two-atom system of uncharged Sn and Tl in free space, lowest electronic state found, relative to the separate atoms / scalar-relativistic r²SCAN (remark: not checked against measurements; lacks spin-orbit coupling, which matters here) / interaction energy ΔE_int at 2 Å 3.546 eV / interaction energy ΔE_int at 2.2 Å 0.427 eV / interaction energy ΔE_int at 2.4 Å -1.182 eV / interaction energy ΔE_int at 2.6 Å -1.872 eV
two-atom system of uncharged N and Hf in free space, lowest electronic state found, relative to the separate atoms / scalar-relativistic CCSD(T) (remark: not checked against measurements; lacks spin-orbit coupling, which matters here) / interaction energy ΔE_int at 1.5 Å -3.812 eV
an isolated pair of neutral Co and Rb atoms, lowest electronic state found, relative to the separate atoms / scalar-relativistic Hartree-Fock (remark: not checked against measurements) / interaction energy ΔE_int at 2 Å 4.877 eV / interaction energy ΔE_int at 2.2 Å 3.623 eV / interaction energy ΔE_int at 2.4 Å 2.649 eV
two-atom system of uncharged Rh and Xe in free space, lowest electronic state found, relative to the separate atoms / scalar-relativistic r²SCAN (remark: not checked against measurements) / interaction energy ΔE_int at 0.35 Å 9052.4 eV / interaction energy ΔE_int at 0.4 Å 6265.1 eV / interaction energy ΔE_int at 0.45 Å 4535.8 eV / interaction energy ΔE_int at 0.5 Å 3371.0 eV / interaction energy ΔE_int at 0.6 Å 1917.8 eV / interaction energy ΔE_int at 0.7 Å 1109.7 eV
two-atom system of uncharged Ir and Bi in free space, lowest electronic state found, relative to the separate atoms / scalar-relativistic PBE0 (remark: not checked against measurements; lacks spin-orbit coupling, which matters here) / interaction energy ΔE_int at 2 Å 0.520 eV / interaction energy ΔE_int at 2.2 Å -1.916 eV / interaction energy ΔE_int at 2.4 Å -2.478 eV
two-atom system of uncharged Ne and Ba in free space, lowest electronic state found, relative to the separate atoms / scalar-relativistic CCSD(T) (remark: not checked against measurements) / interaction energy ΔE_int at 2 Å 2.426 eV / interaction energy ΔE_int at 2.2 Å 1.179 eV / interaction energy ΔE_int at 2.4 Å 0.613 eV / interaction energy ΔE_int at 2.6 Å 0.358 eV / interaction energy ΔE_int at 2.8 Å 0.237 eV / interaction energy ΔE_int at 3 Å 0.172 eV
two-atom system of uncharged Se and Hg in free space, lowest electronic state found, relative to the separate atoms / scalar-relativistic r²SCAN (remark: not checked against measurements) / interaction energy ΔE_int at 2.4 Å -0.364 eV
two-atom system of uncharged W and Pb in free space, lowest electronic state found, relative to the separate atoms / scalar-relativistic PBE0 (remark: not checked against measurements; lacks spin-orbit coupling, which matters here) / interaction energy ΔE_int at 1.2 Å 146.9 eV / interaction energy ΔE_int at 1.3 Å 97.35 eV / interaction energy ΔE_int at 1.4 Å 64.79 eV / interaction energy ΔE_int at 1.5 Å 42.82 eV / interaction energy ΔE_int at 1.6 Å 28.05 eV / interaction energy ΔE_int at 1.8 Å 11.25 eV
two-atom system of uncharged Zr and Os in free space, lowest electronic state found, relative to the separate atoms / scalar-relativistic LDA (remark: not checked against measurements) / interaction energy ΔE_int at 0.35 Å 10201.0 eV / interaction energy ΔE_int at 0.4 Å 7003.9 eV / interaction energy ΔE_int at 0.45 Å 4907.3 eV / interaction energy ΔE_int at 0.5 Å 3462.1 eV / interaction energy ΔE_int at 0.6 Å 1835.8 eV / interaction energy ΔE_int at 0.7 Å 1050.3 eV
two-atom system of uncharged Se and Ir in free space, lowest electronic state found, relative to the separate atoms / scalar-relativistic r²SCAN (remark: not checked against measurements) / interaction energy ΔE_int at 0.8 Å 539.3 eV / interaction energy ΔE_int at 0.9 Å 331.3 eV / interaction energy ΔE_int at 1 Å 205.6 eV
two-atom system of uncharged Ba and Ir in free space, lowest electronic state found, relative to the separate atoms / scalar-relativistic ωB97M-V (remark: not checked against measurements) / interaction energy ΔE_int at 0.9 Å 533.3 eV / interaction energy ΔE_int at 1 Å 331.8 eV / interaction energy ΔE_int at 1.1 Å 206.4 eV
two-atom system of uncharged B and Mo in free space, lowest electronic state found, relative to the separate atoms / scalar-relativistic r²SCAN (remark: not checked against measurements) / interaction energy ΔE_int at 0.125 Å 9730.7 eV / interaction energy ΔE_int at 0.15 Å 7029.3 eV / interaction energy ΔE_int at 0.2 Å 4114.2 eV / interaction energy ΔE_int at 0.25 Å 2669.4 eV / interaction energy ΔE_int at 0.3 Å 1794.4 eV / interaction energy ΔE_int at 0.35 Å 1230.0 eV
an isolated pair of neutral Te and Hf atoms, lowest electronic state found, relative to the separate atoms / scalar-relativistic MP2 (remark: not checked against measurements; lacks spin-orbit coupling, which matters here) / interaction energy ΔE_int at 1.8 Å 7.496 eV / interaction energy ΔE_int at 2 Å -0.177 eV / interaction energy ΔE_int at 2.2 Å -3.475 eV / interaction energy ΔE_int at 2.4 Å -4.501 eV
two-atom system of uncharged B and Hg in free space, lowest electronic state found, relative to the separate atoms / scalar-relativistic Hartree-Fock (remark: not checked against measurements) / interaction energy ΔE_int at 0.2 Å 6349.4 eV / interaction energy ΔE_int at 0.25 Å 3926.9 eV / interaction energy ΔE_int at 0.3 Å 2588.4 eV / interaction energy ΔE_int at 0.35 Å 1760.5 eV / interaction energy ΔE_int at 0.4 Å 1231.4 eV / interaction energy ΔE_int at 0.45 Å 887.4 eV
two-atom system of uncharged Nb and Bi in free space, lowest electronic state found, relative to the separate atoms / scalar-relativistic PBE0 (remark: not checked against measurements) / interaction energy ΔE_int at 0.9 Å 469.6 eV / interaction energy ΔE_int at 1 Å 299.7 eV
two-atom system of uncharged Nb and Pd in free space, lowest electronic state found, relative to the separate atoms / scalar-relativistic PBE0 (remark: not checked against measurements) / interaction energy ΔE_int at 0.7 Å 920.5 eV / interaction energy ΔE_int at 0.8 Å 540.3 eV / interaction energy ΔE_int at 0.9 Å 317.9 eV / interaction energy ΔE_int at 1 Å 190.9 eV / interaction energy ΔE_int at 1.1 Å 116.7 eV / interaction energy ΔE_int at 1.2 Å 71.59 eV
two-atom system of uncharged N and Tl in free space, lowest electronic state found, relative to the separate atoms / scalar-relativistic r²SCAN (remark: not checked against measurements; lacks spin-orbit coupling, which matters here) / interaction energy ΔE_int at 0.8 Å 172.1 eV / interaction energy ΔE_int at 0.9 Å 105.0 eV / interaction energy ΔE_int at 1 Å 64.64 eV / interaction energy ΔE_int at 1.1 Å 39.60 eV / interaction energy ΔE_int at 1.2 Å 23.86 eV / interaction energy ΔE_int at 1.3 Å 13.99 eV
two-atom system of uncharged Al and Cu in free space, lowest electronic state found, relative to the separate atoms / scalar-relativistic Hartree-Fock (remark: not checked against measurements) / interaction energy ΔE_int at 1.1 Å 34.92 eV / interaction energy ΔE_int at 1.2 Å 22.67 eV / interaction energy ΔE_int at 1.3 Å 15.06 eV / interaction energy ΔE_int at 1.4 Å 10.15 eV / interaction energy ΔE_int at 1.5 Å 6.864 eV / interaction energy ΔE_int at 1.6 Å 4.615 eV
two-atom system of uncharged Ne and Cu in free space, lowest electronic state found, relative to the separate atoms / scalar-relativistic ωB97M-V (remark: not checked against measurements) / interaction energy ΔE_int at 0.15 Å 9821.8 eV / interaction energy ΔE_int at 0.2 Å 5586.9 eV / interaction energy ΔE_int at 0.25 Å 3527.9 eV / interaction energy ΔE_int at 0.3 Å 2372.0 eV / interaction energy ΔE_int at 0.35 Å 1593.0 eV / interaction energy ΔE_int at 0.4 Å 1094.1 eV
two-atom system of uncharged As and Hf in free space, lowest electronic state found, relative to the separate atoms / scalar-relativistic PBE0 (remark: not checked against measurements; lacks spin-orbit coupling, which matters here) / interaction energy ΔE_int at 1 Å 183.3 eV / interaction energy ΔE_int at 1.1 Å 116.1 eV / interaction energy ΔE_int at 1.2 Å 74.23 eV / interaction energy ΔE_int at 1.3 Å 48.01 eV / interaction energy ΔE_int at 1.4 Å 30.89 eV / interaction energy ΔE_int at 1.5 Å 19.19 eV
two-atom system of uncharged C and Ge in free space, lowest electronic state found, relative to the separate atoms / scalar-relativistic CCSD(T) (remark: not checked against measurements) / interaction energy ΔE_int at 0.9 Å 47.25 eV / interaction energy ΔE_int at 1 Å 28.37 eV / interaction energy ΔE_int at 1.1 Å 16.00 eV / interaction energy ΔE_int at 1.2 Å 7.928 eV / interaction energy ΔE_int at 1.3 Å 2.832 eV / interaction energy ΔE_int at 1.4 Å -0.229 eV
an isolated pair of neutral Te and Bi atoms, lowest electronic state found, relative to the separate atoms / scalar-relativistic r²SCAN (remark: not checked against measurements; lacks spin-orbit coupling, which matters here) / interaction energy ΔE_int at 1.2 Å 161.9 eV / interaction energy ΔE_int at 1.3 Å 107.3 eV / interaction energy ΔE_int at 1.4 Å 71.88 eV / interaction energy ΔE_int at 1.5 Å 48.28 eV / interaction energy ΔE_int at 1.6 Å 32.20 eV / interaction energy ΔE_int at 1.8 Å 13.29 eV
two-atom system of uncharged Zn and Hf in free space, lowest electronic state found, relative to the separate atoms / scalar-relativistic MP2 (remark: not checked against measurements; lacks spin-orbit coupling, which matters here) / interaction energy ΔE_int at 1.6 Å 12.16 eV / interaction energy ΔE_int at 2.4 Å 0.263 eV / interaction energy ΔE_int at 2.6 Å -0.130 eV
two-atom system of uncharged Na and K in free space, lowest electronic state found, relative to the separate atoms / scalar-relativistic PBE0 (remark: not checked against measurements) / interaction energy ΔE_int at 0.4 Å 1005.8 eV / interaction energy ΔE_int at 0.45 Å 750.6 eV / interaction energy ΔE_int at 0.5 Å 554.2 eV / interaction energy ΔE_int at 0.6 Å 313.2 eV / interaction energy ΔE_int at 0.7 Å 190.2 eV / interaction energy ΔE_int at 0.8 Å 123.5 eV
two-atom system of uncharged C and Tc in free space, lowest electronic state found, relative to the separate atoms / scalar-relativistic LDA (remark: not checked against measurements) / interaction energy ΔE_int at 0.15 Å 8525.3 eV / interaction energy ΔE_int at 0.2 Å 5011.4 eV / interaction energy ΔE_int at 0.25 Å 3206.9 eV / interaction energy ΔE_int at 0.3 Å 2112.4 eV / interaction energy ΔE_int at 0.35 Å 1433.9 eV / interaction energy ΔE_int at 0.4 Å 1004.0 eV
an isolated pair of neutral Ar and Sn atoms, lowest electronic state found, relative to the separate atoms / scalar-relativistic CCSD(T) (remark: not checked against measurements) / interaction energy ΔE_int at 0.6 Å 962.9 eV / interaction energy ΔE_int at 0.7 Å 570.4 eV / interaction energy ΔE_int at 0.8 Å 349.6 eV / interaction energy ΔE_int at 0.9 Å 225.3 eV / interaction energy ΔE_int at 1 Å 151.3 eV / interaction energy ΔE_int at 1.1 Å 104.1 eV
two-atom system of uncharged Be and Co in free space, lowest electronic state found, relative to the separate atoms / scalar-relativistic ωB97M-V (remark: not checked against measurements) / interaction energy ΔE_int at 1.4 Å 1.851 eV / interaction energy ΔE_int at 1.5 Å 0.928 eV / interaction energy ΔE_int at 1.6 Å 0.414 eV
an isolated pair of neutral Cl and Ti atoms, lowest electronic state found, relative to the separate atoms / scalar-relativistic PBE0 (remark: not checked against measurements) / interaction energy ΔE_int at 1.1 Å 48.74 eV / interaction energy ΔE_int at 1.2 Å 31.60 eV / interaction energy ΔE_int at 1.3 Å 19.58 eV / interaction energy ΔE_int at 1.4 Å 11.41 eV / interaction energy ΔE_int at 1.5 Å 5.778 eV / interaction energy ΔE_int at 1.6 Å 1.942 eV
two-atom system of uncharged Co and Rh in free space, lowest electronic state found, relative to the separate atoms / scalar-relativistic MP2 (remark: not checked against measurements) / interaction energy ΔE_int at 1.5 Å 3.756 eV
an isolated pair of neutral Ga and Pd atoms, lowest electronic state found, relative to the separate atoms / scalar-relativistic Hartree-Fock (remark: not checked against measurements) / interaction energy ΔE_int at 1.3 Å 39.14 eV / interaction energy ΔE_int at 1.4 Å 24.03 eV / interaction energy ΔE_int at 1.5 Å 14.55 eV / interaction energy ΔE_int at 1.6 Å 8.580 eV / interaction energy ΔE_int at 1.8 Å 2.446 eV / interaction energy ΔE_int at 2 Å 0.078 eV
two-atom system of uncharged S and Ag in free space, lowest electronic state found, relative to the separate atoms / scalar-relativistic CCSD(T) (remark: not checked against measurements) / interaction energy ΔE_int at 1.2 Å 41.76 eV / interaction energy ΔE_int at 1.3 Å 26.32 eV / interaction energy ΔE_int at 1.4 Å 16.31 eV / interaction energy ΔE_int at 1.5 Å 9.647 eV / interaction energy ΔE_int at 1.6 Å 5.218 eV / interaction energy ΔE_int at 1.8 Å 0.412 eV
two-atom system of uncharged Ti and Tc in free space, lowest electronic state found, relative to the separate atoms / scalar-relativistic ωB97M-V (remark: not checked against measurements) / interaction energy ΔE_int at 1.2 Å 31.11 eV / interaction energy ΔE_int at 1.3 Å 15.79 eV / interaction energy ΔE_int at 1.4 Å 6.731 eV / interaction energy ΔE_int at 1.5 Å 1.713 eV / interaction energy ΔE_int at 1.6 Å -0.790 eV / interaction energy ΔE_int at 1.8 Å -2.191 eV